Simulation summary

When the gas-phase dissociative ionization e⁻ + IrCp(C2H4)(CO) → IrCp(C2H4)⁺ + CO + 2 e⁻ is calculated with r²SCAN-D4//ωB97X-D3(BJ) (remark: not checked against measurements), the thermochemical threshold energy at 0 K is 9.73 eV.
When dissociative electron capture by gaseous Ni(C2H4)(CO)2 to form the Ni(CO)2⁻ anion and neutral C2H4 is calculated with r²SCAN-D4//ωB97X-D3(BJ) (remark: not checked against measurements; the double hybrid and the other functionals disagree), the thermochemical threshold energy at 0 K is 0.87 eV.
We ran B2GP-PLYP-D3(BJ)//ωB97X-D3(BJ) on the gas-phase dissociative ionization e⁻ + SnMeI → SnI + CH3⁺ + 2 e⁻ (remark: not checked against measurements) and found that its thermochemical threshold energy at 0 K is 12.03 eV.
When the electron-impact fragmentation of SiF3(NH2) gas into the positive ion SiF3⁺ and the negative ion NH2⁻ is calculated with CCSD(T)//ωB97X-D3(BJ) (remark: not checked against measurements), the thermochemical threshold energy at 0 K is 13.47 eV.
We ran ωB97M-V//ωB97X-D3(BJ) on the gas-phase dissociative electron attachment e⁻ + pyrrolidine → NC4H8⁻ + H (remark: not checked against measurements) and found that its thermochemical threshold energy at 0 K is 3.33 eV.
We ran CCSD(T)//ωB97X-D3(BJ) on the gas-phase dissociative electron attachment e⁻ + SnMe2I2 → SnMe2I + I⁻ (remark: not checked against measurements) and found that its thermochemical threshold energy at 0 K is -0.15 eV.
When the gas-phase DI channel e⁻ + HNCO → 2e⁻ + HNC⁺ + O (parent molecule: isocyanic acid) is calculated with r²SCAN-D4//ωB97X-D3(BJ), the thermochemical threshold energy at 0 K is 18.00 eV.
When the gas-phase ion-pair formation e⁻ + SnH2Ph → SnHPh⁺ + H⁻ + e⁻ is calculated with B2GP-PLYP-D3(BJ)//ωB97X-D3(BJ) (remark: not checked against measurements), the thermochemical threshold energy at 0 K is 9.10 eV.
We ran CCSD(T)//ωB97X-D3(BJ) on the gas-phase ion-pair formation e⁻ + SbBr2(NH2) → SbBr2⁺ + NH2⁻ + e⁻ (remark: not checked against measurements) and found that its thermochemical threshold energy at 0 K is 10.17 eV.
We ran B2GP-PLYP-D3(BJ)//ωB97X-D3(BJ) on the gas-phase ion-pair dissociation e⁻ + BH2I → BHI⁺ + H⁻ + e⁻ (remark: not checked against measurements) and found that its thermochemical threshold energy at 0 K is 11.06 eV.
We ran B2GP-PLYP-D3(BJ)//ωB97X-D3(BJ) on the gas-phase dissociative ionization e⁻ + GeHEt3 → GeHEt2 + C2H5⁺ + 2 e⁻ (remark: not checked against measurements) and found that its thermochemical threshold energy at 0 K is 11.30 eV.
When the gas-phase dissociative electron attachment e⁻ + IrCp(cod) → Ir(cod)⁻ + Cp (cod: 1,5-cyclooctadiene) is calculated with PBE0-D3(BJ)//ωB97X-D3(BJ) (remark: not checked against measurements), the thermochemical threshold energy at 0 K is 4.50 eV.